At the DFT (LDA) level, P_{Te} (next to 1 Cd, 1 Pb and 4 Sn) in Pb2CdSnTe4 (P4mm) (1 in every 16 substituted) shows an energy of substitution of 1.23 eV. At the HSE12 level, a nanosheet of SnTeS4 (C2/m) (1L nanosheet) shows a calculated lowest direct bandgap of 1.878 eV. At the DFT-r2SCAN level, Ga_{Zn} (site 1 of 2) in ordered Mg0.5Zn0.5O (Pmma) (1 in every 8 substituted) shows a unit-cell parameter a of 8.505 Å, a cell parameter along the b axis of 3.020 Å, a unit cell dimension c of 6.020 Å, an average nearest-neighbor distance at the 6-coordinate dopant site of 2.089 Å and a ΔV_atom/V_atom of 1.656 %. According to DFT (LDA), Y4PtSe2S (P2/m) has a density of electronic states g(E) within roughly 0.4 eV on either side of the Fermi level of 0.572 states/eV per atom. At the DFT-PBEsol level, a (11-20)-oriented surface of ordered GaP0.5Sb0.5 (P3m1) (thickness t = 4.1 Å) shows an IP of 5.40 eV. At the DFT-r2SCAN level, a (0 0 1)-oriented surface of ScHf4N4 (I4/m) (thickness t = 9.0 Å) shows a density of electronic states g(E) within roughly 0.2 eV on either side of the Fermi level of 0.405 states/eV per atom. According to DFT-PBEsol, ordered AgSe0.5S1.5 (Cc) has an enthalpy of formation of 0.02 eV atom⁻¹. According to DFT-r2SCAN, F_{O} (site 1 of 4) in Tl2CuAsO4 (P2_1) (12.5% F substitution) has an average distance from the dopant site to its nearest neighbor of 2.046 Å and a ΔV_atom/V_atom of 1.167 %. At the v2-sregTM level, the (11-20) surface of Ti3MoAl2 (P-3m1) (8.9 Å film) shows a density of electronic states g(E) within roughly 0.2 eV on either side of the Fermi level of 0.975 states/eV per atom. According to r2SCAN+rVV10, Mn_{Zn} in Zn2AlTe4 (P-42m) (1 in every 8 substituted) has an energy of substitution of -0.23 eV. According to OFR2, B_{C} in tetragonal YC2 (I4/mmm) (1 in every 16 substituted) has a density of electronic states g(E) within roughly 0.4 eV on either side of the Fermi level of 0.258 states/eV per atom. At the r2SCAN+D3(BJ)-ATM+SOC level, Ti5TaN6 (C2/m) (remark: doubtful: it includes the strain energy of another functional's geometry) shows an enthalpy of formation of -1.87 eV atom⁻¹. According to SevenNet-l3i5 (machine-learned potential), the (10-10) surface of Hf2VN3 (P-3m1) (10.8 Å film) has a surface energy γ of 2.03 J/m^2. According to LC-ωPBE, neutral Cs_{K} (next to 3 Bi, 3 Cs and 3 Rb) in ordered Cs0.5Rb1.5KBi (P3m1) (32-atom host supercell) has a calculated largest Eg near the Fermi energy of 4.263 eV and a calculated highest occupied to lowest unoccupied eigenvalue gap of 4.263 eV. At the DFT-r2SCAN level, Nb5Mo (P4/mmm) shows a density of electronic states g(E) within roughly 0.4 eV on either side of the Fermi level of 1.164 states/eV per atom. At the DFT-PBEsol level, FeAuSb4 (P21/c) shows a Debye temperature from elastic constants of 236.4 K. According to TM, ordered Hf0.6Zr0.4S1.8Te0.2 (Cm) (remark: doubtful: it includes the strain energy of another functional's geometry) has an enthalpy of formation of -1.58 eV atom⁻¹. According to PET-MAD-S 1.6 (machine-learned potential), Sb_{Ge} (next to 4 Sn) in SnGe2 (I-4m2) (1 in every 20 substituted) has an energy of substitution of 0.23 eV. At the DFT-r2SCAN level, a (11-20)-oriented surface of TiCuAl (P-6m2) (thickness t = 10.5 Å) shows a work function of 4.45 eV. According to DFT-r2SCAN, Mn_{Hf} (site 2 of 2) in Hf3TaRu4 (P4/mmm) (1 in every 12 substituted) (remark: doubtful) has an energy of substitution of 0.48 eV. At the DFT-PBEsol level, a (11-20)-oriented surface of ordered In0.5Ga0.5As (R-3m) (thickness t = 3.9 Å) (remark: doubtful) shows a density of electronic states g(E) within roughly 0.2 eV on either side of the Fermi level of 0.295 states/eV per atom. At the DFT-HSE06 level, Sr4Bi2O (P2_1/m) shows a calculated largest Eg near the Fermi energy of 0.529 eV and a calculated highest occupied to lowest unoccupied eigenvalue gap of 0.529 eV. According to DFT-r2SCAN, Zn_{Si} in chalcopyrite MgSiAs2 (I-42d) (1 in every 10 substituted) has a unit-cell parameter a of 5.930 Å, a unit cell dimension c of 10.70 Å, an average nearest-neighbor distance at the 4-coordinate dopant site of 2.443 Å and a ΔV_atom/V_atom of 0.520 %. According to DFT-PBEsol, a (1 0 0)-oriented surface of RuIr3Co (C2/m) (thickness t = 9.7 Å) has a density of electronic states g(E) within roughly 0.2 eV on either side of the Fermi level of 1.168 states/eV per atom, a DOS spin polarization near EF of -3.04 % and a highest spin moment of any atom of 1.631 μB. According to PET-OMat-S (machine-learned potential), a (1 1 0)-oriented surface of Sc2IrAg (Fm-3m) (thickness t = 4.6 Å) has a surface energy γ of 1.06 J/m^2. According to DFT-r2SCAN, a (0 0 1)-oriented surface of tetragonal CsO2 (I4/mmm) (thickness t = 10.7 Å) has a density of electronic states g(E) within roughly 0.2 eV on either side of the Fermi level of 2.457 states/eV per atom. According to DFT-r2SCAN, neutral V_{Ge} (site 2 of 9) in Sn3Ge9Si2 (P1) (28-atom host supercell) has an average displacement of first-nearest-neighbor atoms away from the defect site of -0.439 Å and a maximum change in position of a host atom of 1.478 Å. At the EV93 level, a (0 1 0)-oriented surface of Sc3Cu (Pnma) (thickness t = 4.3 Å) shows a work function of 2.74 eV. According to DFT-HSE06, a (0 1 0)-oriented surface of CdZn2S3 (Cc) (thickness t = 11.7 Å) has a calculated band gap of 3.10 eV. At the DFT-r2SCAN level, a (0 0 1)-oriented surface of Hf5NbRu6 (Immm) (thickness t = 6.8 Å) shows a work function of 4.39 eV. According to DFT-HSE06, a (1 0 0)-oriented surface of La5Ga2 (C2/c) (thickness t = 8.0 Å) has a work function of 2.54 eV. According to PET-OMat-S (machine-learned potential), HfV8Mo3 (P3m1) has an enthalpy of formation of 0.00 eV atom⁻¹.